DFT results

Calculations on a selenium-for-phosphorus substitution (SeP) (site 1 of 3) in hexagonal Ce₂Fe₁₂P₇ (P-6) (1-in-14 replacement) with DFT (LDA) (remark: doubtful: it includes the strain energy of another functional's geometry) yield a ΔE_sub of 2.00 eV. With hybrid DFT (HSE06), we obtain for Co substituting for Ga in Sr3Ga3Ge2NbO14 (P321) (1 in 6) (remark: doubtful: two programs disagree under PBEsol) a ΔE_sub of 1.84 eV. Calculations on a platinum-for-tin substitution (PtSn) in stannite-type Cu₂HgSnS₄ (1-in-5 replacement) with r2SCAN+SOC yield a ΔE_sub of 1.57 eV. With optB86b-vdW, we obtain for a bismuth-for-scandium substitution (BiSc) in tetragonal ScCoBN (P4/nmm) (1-in-8 replacement) (remark: doubtful: it includes the strain energy of another functional's geometry) a ΔE_sub of 6.47 eV. Calculations on Ir substituting for Co (site 4 of 5) in Co5Pt7 (Cm) (1 in 15) with PET-OMat-S (machine-learned potential) yield a ΔE_sub of 0.31 eV. Calculations on Hg substituting for In in Y4Zn3In (R-3m) (1 in 4) with r2SCAN+SOC (remark: doubtful: it includes the strain energy of another functional's geometry) yield a ΔE_sub of -0.09 eV. Calculations on a rubidium-for-cesium substitution (RbCs) in tetragonal Cs₂InF₅ (P4/mmm) (1-in-8 replacement) with TM (remark: doubtful: it includes the strain energy of another functional's geometry) yield a ΔE_sub of 0.20 eV. Calculations on Se substituting for S (site 1 of 4) in Bi3InS6 (Cmc21) (1 in 24) with hybrid DFT (HSE06) (remark: doubtful: it includes the strain energy of another functional's geometry) yield a ΔE_sub of 0.05 eV.